- α-Al₂O₃ (R3̄c), Al-site Hf adjacent to Al-site Zn, in its lowest form at each charge: HSE06 (remark: the supercell may bias an open shell's anisotropy; not checked against measurements) dΔE_f/dε for (001) in-plane biaxial strain (positive in tension), q = +1, εF = 0 at the VBM -323 meV/%, strain derivative of the defect formation energy for uniaxial stress along [100] (tensile strain positive), charge state +1, EF at the VBM, minimum over defect orientations -134 meV/%, maximum strain derivative of the defect formation energy over orientations, uniaxial tension along [100], charge state +1, Fermi level at the VBM -83 meV/%
- amorphous In-Ga-Zn oxide (In:Ga:Zn = 1:1:2), O atom (neighbours In at 2.04 Å (which has 5 O), In at 2.12 Å (6 O), In at 2.23 Å (6 O), Zn at 2.25 Å (5 O); 3.05 Å from the defect) at an O vacancy (charge +2; the missing O was bonded to 2 In, 1 Ga and 1 Zn; nearest metals In at 2.3 Å, Zn at 2.5 Å, Ga at 2.8 Å, In at 2.8 Å and Ga at 3.0 Å): LAK ΔSCF on r2SCAN geometries (remark: not checked against measurements; a learned potential made the glass; without the cell's charged background, about 0.2 eV higher per unit of positive charge) O 1s chemical shift in binding energy, referenced to the average of all O sites in the defect-free film -0.23 eV
- Ni2Al3 (P-3m1), V migration by the vacancy mechanism, on Al's site, paired with a vacancy of Al: RPBE on r2SCAN geometries V magnetic moment at the saddle point 0.76 μ_B
- wurtzite AlN (P63mc), Hf on Al's site next to O on N's site, charge 0, atom: Hf with 4 N at 2.03 to 2.93 Å and 1 O at 2.11 Å, part of the defect: PBEsol ΔSCF on r2SCAN geometries (remark: such values missed their lab check, which had only other elements; the frozen core may make Hf's shifts 10 to 20% too large) Hf 4f BE shift referenced to the hafnium-on-aluminum defect with charge +1 -1.17 eV
- the gas-phase protolysis MoOF4 + CH3CH(CH3)OH → MoO(CH3CH(CH3)O)F3 + HF: PW6B95-D3(BJ)//ωB97X-D3(BJ) (remark: the same calculation in ωB97M-V missed its lab check on transition metals' reaction enthalpies) 298 K reaction enthalpy -17.6 kJ mol⁻¹
- W₂C (P3̄1m), Ge interstitial defect: r2SCAN (remark: not checked against measurements) dissolution energy of Ge, referenced to bulk Ge 5.28 eV
- bare 4H-polytype SiC(112̄0), C atom (in CH3; bonded to 3 H, and to Si of the surface) of reacted SiMe3(NMe2) (split into C4H12NSi (on C and Si) and CH3 (on Si)), coverage 0.93 per nm²: r2SCAN+rVV10 (remark: other products may be lower) C–H bond length 1.09 Å, d(C–Si_surf) 1.88 Å, height h above the top non-H atom of the adsorbate-free slab 1.7 Å
- elementary step *Al(CH₃)₃Cl + *CoCl → *Al(CH₃)₂Cl + *Co(CH₃)Cl on the Co(0001) surface: harmonic transition-state theory on rev-vdW-DF2 (remark: this method missed its lab check on barriers; a bond is so stretched that an adsorbate may be little more than its pieces; the barrier may be far too high, as the path may not begin at the reactant's lowest pose; only an estimate, as no saddle converged; a reactant or product has no intact minimum) log10 of the forward rate constant in s⁻¹ at 200 °C, per site at unit coverages 8.3, log10 of the forward rate constant in s⁻¹ at 300 °C, per site at unit coverages 9.1, log10 of the forward rate constant in s⁻¹ at 400 °C, per site at unit coverages 9.7
- a single Fe adatom on bare α-quartz SiO2(0001), closed by siloxane bridges: transition-state theory on r2SCAN+rVV10 (remark: this method missed its lab check on barriers; a lower route may have been missed; the prefactor is assumed, and may be tenfold off) adatom hop rate per path along the easy diffusion direction at 25 °C 3.4e+10 s⁻¹, adatom hop rate per path along the easy diffusion direction at 100 °C 1.2e+11 s⁻¹
- reaction Ru(acac)2(CO)2* → Ru(acac)2(CO)* + CO* on Al-terminated RuAl(100) precovered with 2.5 CH3 per nm², 1.61 nm² cell, acac: acetylacetonate: harmonic transition-state theory on RPBE//rev-vdW-DF2 (remark: any barrier to entering the layer is left out; may be too fast, as any rise to the separated fragments isn't counted) log10 of the reactive sticking probability at 300 °C, assuming no blocking by the layer -2.3
- SiH₃N(CH₃)₂* → SiH₂N(CH₃)₂* + H*, Ni/Si-terminated NiSi(111), 1.9 Me-amd nm⁻² precoverage, 1.54 nm² cell, Me-amd: N,N'-dimethylacetamidinate: rev-vdW-DF2 (remark: this method missed its lab check on clean surfaces' barriers; the layer rearranges into a higher form than its reference, and a lower one may exist; the search may have missed a lower arrangement of the layer; it binds differently on the clean surface; the clean surface's cell may differ in width; the clean surface's value is doubtful) transition-state energy relative to that on the clean surface, both referenced to the gas phase 0.50 eV
- amorphous 10:1:1 indium-gallium-zinc oxide, O atom (bonded to 3 In and 1 Zn; 3.86 Å from the defect) at interstitial H (charge +1; as a hydroxyl; nearest metals Zn at 2.5 Å, In at 2.7 Å, In at 2.8 Å, In at 2.8 Å and In at 3.4 Å): HSE06 on r2SCAN geometries (remark: such values missed their lab check; a learned potential made the glass) ¹⁷O quadrupolar coupling constant C_Q 4.49 MHz
- amorphous 2:1:1 indium-gallium-zinc oxide, Ga atom (neighbours O at 1.83, 1.87 and 1.95 Å; H at 1.53 Å; nearest metal Zn at 2.78 Å; 1.53 Å from the defect) at an O vacancy with one H 3.1 Å away (charge -1; as H on metal; the missing O was bonded to 1 Ga and 2 Zn; the metals nearest to the vacant site are Zn at 1.6 Å, Ga at 1.6 Å, Zn at 2.2 Å, Zn at 2.6 Å and In at 3.3 Å): LAK ΔSCF on r2SCAN geometries (remark: not checked against measurements; a learned potential made the glass; the structure isn't a minimum in HSE06; it may ionize in a larger cell; metals trap two of the electrons, and in HSE06 such forms are almost never as stable as charge +1; without the cell's charged background, about 0.2 eV higher per unit of positive charge) Ga 2p chemical shift in binding energy, referenced to the average of all Ga sites in the defect-free film 0.20 eV
- amorphous 5:1:3 indium-gallium-zinc oxide, O atom (bonded to 2 In and 1 Ga; 2.68 Å from the defect) at interstitial H (charge -1; as a hydroxyl; nearest metals Zn at 2.6 Å, In at 2.6 Å, Ga at 2.6 Å, Zn at 2.6 Å and Ga at 2.7 Å): LAK on r2SCAN geometries (remark: such values missed their lab check; a learned potential made the glass; it may ionize in a larger cell; metals trap two of the electrons, and in HSE06 such forms are almost never as stable as charge +1; includes a lasting rearrangement of the glass; the sign means little, as η is near 1) ¹⁷O quadrupolar coupling constant C_Q 4.80 MHz
- aqueous [AsO3(C2H3O2)]²⁻, tetrahedral, singlet, ligand bound by 1 carboxyl O; ligand, in any protonation state: acetate: ωB97M-V/SMD//B3LYP-D4 with no outer waters IAO partial charge of As 2.05 e, net IAO charge of the acetate ligand -0.63 e, average net charge per oxo ligand from IAO population analysis -1.14 e
- antiparallel bilayer of CdI2-type ZnCl2 on GaS sliding from AbbA BaC to AbbA CbA stacking, sites lettered from the bottom, anions in capitals, strained to a common lattice: r2SCAN+rVV10 (remark: not checked against measurements; the shear stress is rough) peak interlayer shear stress (out of AbbA BaC stacking) 263 MPa
- Si(001)/SiO₂/HfO₂ stack, added F atom (bonded to 1 Si at 1.60 Å; 0.8 Å into the amorphous SiO2 from the Si/SiO2 interface at the channel's lower face) at a Si dangling bond (backed by two Si and one O) with added F (charge 0; 0.1 Å into the amorphous SiO2 from the Si/SiO2 interface at the channel's lower face) in a stack: HSE06 ΔSCF (remark: atoms' shifts narrowly missed their lab check; one small model of the interface) Si-VBM-referenced F 1s binding energy Eb with single-line calibration to experiment 685.35 eV
- the product complex of the gas-phase ligand exchange Ru(CH3)2Cl2 + Al(CH3)3 → Ru(CH3)3Cl + Al(CH3)2Cl, triplet: ωB97X-D3(BJ) Ru–Cl distance (bond broken in the reaction) 2.51 Å, Mayer bond order for the ruthenium–chlorine bond that undergoes cleavage in the reaction 0.48, Al–C distance (bond broken in the reaction) 4.16 Å, Mayer bond order for the aluminum–carbon bond that undergoes cleavage in the reaction 0.00, Ru-C internuclear distance for the bond formed in going from reactants to products 2.00 Å, Mayer bond order of the Ru–C bond formed in the reaction 1.11
- V_O with 2 added H near the a-La₂O₃/a-HfO₂ interface, 0.5 Å into the amorphous HfO2 from interface 1: HSE06 (remark: one site in one model; not checked against measurements) EB (bound if positive) relative to 2 separate interstitial H atoms at 3.5 Å in a-HfO₂, for EF = E_CBM(a-La₂O₃) -0.06 eV
- diamond cubic Si (Fd-3m), Ga on Si's site next to In on Si's site, net spin 0 μB at charge 0 and 1 μB at charge -1: HSE06 (remark: such values missed their lab check) relaxation energy in charge state 0, from the equilibrium geometry of charge state -1 0.20 eV, Huang–Rhys S of the final charge state 0 after a vertical transition at the geometry of charge state -1 12, accepting-mode phonon energy ħΩ for charge state 0, along the 0/-1 configuration coordinate 16 meV, relaxation energy in charge state -1, from the equilibrium geometry of charge state 0 0.24 eV, Huang–Rhys S of the final charge state -1 after a vertical transition at the geometry of charge state 0 12, accepting-mode phonon energy ħΩ for charge state -1, along the 0/-1 configuration coordinate 21 meV
- ordered Ga₀.₈₇₅Al₀.₁₂₅As (F4̄3m), Ga-site W, an ordered alloy, on the 4a site with 4 As neighbours at a mean 2.46 Å: DD-RSH-CAM (remark: spin-orbit coupling matters here, and is left out; less sure for a partly filled d or f shell) (+/0) level relative to the valence band maximum 0.95 eV, (+/0) level's depth below the conduction band minimum 0.75 eV, (0/-) level relative to the valence band maximum 1.50 eV, (0/-) level's depth below the conduction band minimum 0.21 eV
- near-interface dangling-bond defect on a C atom bonded to three Si atoms, in SiO₂ on the polar (0001)/(000-1) surfaces of 4H-SiC, 0.8 Å into the 4H-SiC from interface 2, the C face, (000-1), of 4H-SiC against SiO2, total charge -1, reaction: C-H → bare C + H in a nearby bond: r2SCAN + harmonic transition-state theory (remark: one path at one site in one model; the bonds that change differ from those named; only H's modes are counted; no tunnelling; the same calculation in HSE06 missed its lab check) ratio of forward rate constants for H and D, kf(H)/kf(D), at 125 °C 3.5, ratio of forward rate constants for H and D, kf(H)/kf(D), at 400 °C 2.2, reverse H/D kinetic isotope effect at 125 °C 3.9, reverse H/D kinetic isotope effect at 400 °C 2.3
- amorphous gallium-zinc oxide (5:1 Ga:Zn), O atom (neighbours Ga at 1.80 Å (which has 4 O), Ga at 1.92 Å (6 O), Zn at 1.95 Å (4 O)), defect-free, quenched sample 7, 1 eV broadening, energy scale calibrated to ZnO's measured peak: r2SCAN with a full core hole (remark: not checked against measurements; a learned potential made the glass) O K-edge XAS peak cross-section (1st of 3 peaks) 0.88 Mb, O K-edge XAS peak cross-section (peak 2 of 3) 1.14 Mb, peak absorption cross section σ_peak at the oxygen K edge (3rd peak out of 3) 0.35 Mb
- amorphous 1:3:2 indium-gallium-zinc oxide, In atom (bonded to 5 O and 1 H; to 5 O without the defect; 1.89 Å from the defect) at interstitial H (charge -1; as H on metal; nearest metals In at 1.9 Å, Ga at 1.9 Å, Zn at 2.0 Å, Ga at 3.1 Å and Ga at 3.3 Å): r2SCAN (remark: not checked against measurements; a learned potential made the glass; usually not the lowest form at this charge; without the cell's charged background, about 0.2 eV higher per unit of positive charge; with the core hole its sign may differ) In 1s BE shift (initial state only) vs. mean In BE of the defect-free film 0.24 eV, ΔEB(In 1s, initial state) with respect to the same site in the defect-free cell -0.20 eV
- uncovered (110) face of tungsten, surface W atom (bonded to 10 W, and to N of the adsorbate; 0.2 Å above the adsorbate-free surface's top heavy atom; one of 3 alike) beside intact adsorbed Hf(NEtMe)4, coverage 0.67 per nm²: r2SCAN on r2SCAN+rVV10 geometries ground-state Bader charge of W 0.14 e, final-state Bader charge of W, including the core-hole charge -0.46 e, range (max − min) of W 4f7/2 shifts over like atoms in the initial-state approximation 0.15 eV
- CO adlayer on the Ir(100) surface, 1.19 nm² cell: rev-vdW-DF2 average E_ads at 13.4 adsorbates/nm², negative for exothermic adsorption -1.94 eV
- β-Si₃N₄(0001) at surface densities of 6.0 Cl nm⁻² and 6.0 NH nm⁻², etch step (*N)2(*NH)SiCl + HF(g) + HF(g) → (*N)2SiClF + *NH2 + HF(g) (HF breaking the Si-N back bond (to *NH), with a second HF as the proton's relay), 1.50 nm² cell: HSE06-D3(BJ)//r2SCAN+rVV10 with a ωB97M-V cluster correction (remark: not checked against measurements; the path runs on past a lower adduct) reaction energy from separated reactants to separated products 1.43 eV, ΔE_rxn from isolated reactants to adsorbed products (before desorption) 1.17 eV, energy required to desorb the volatile reaction product 0.26 eV
- zincite (ZnO), Zn-site Ag adjacent to an O vacancy defect, charge +2, spin 1/2, about Cs symmetry: DD-PBE0 on HSE06 geometries integrated spin density summed over all Ag sites 0.40 electrons, integrated spin density summed over all O sites 0.58 electrons, integrated spin density summed over all Zn sites 0.02 electrons
- the aqueous cleavage of the Mo-O bond of MoO2(OH)-OMoO2OH (a cluster model of MoO3) by acetic acid, 3 further explicit waters, etchant at 1 mol/L, a path on which the metal first binds the new group: r2SCAN-D4/SMD//B3LYP-D4 (remark: this method missed its lab check; includes the metal's uptake of water; the metal may hold too few waters; forms with a further bridge, which can be much lower, were left out) relative Gibbs energy of the pre-reactive complex (25 °C, separated reactants as zero) -14.3 kJ mol⁻¹, ΔG_TS2 relative to the free reactants (Mo-O bond forming, T = 25 °C) 10.1 kJ mol⁻¹, relative Gibbs energy ΔG of INT2 (bond uncleaved, incoming non-water group bound to the metal, 25 °C, separated reactants as zero) -12.2 kJ mol⁻¹
- HCHO* → HCO* + H* on Rh(111) precovered with 3.0 CH₂CHCH₂/nm², 1.01 nm² cell: RPBE//rev-vdW-DF2 energy barrier for the surface reaction from the adsorbed initial state 0.12 eV, Ea of the reverse step, with the products adsorbed apart as the reference 0.63 eV, transition-state energy relative to that on the clean surface, both referenced to the gas phase 0.29 eV
- V₂AlC (P6₃/mmc), vanadium-site K: r2SCAN (remark: not checked against measurements) heat of solution of potassium (references: bulk K and bulk V) 7.73 eV
- C (Fd-3m), ordered alloy with Sn on 1 of 16 C sites, neutral C15Sn cell of symmetry F-43m: r2SCAN (remark: good to about 1 Å³) volume difference from the pure host crystal per tin atom 20.9 Å^3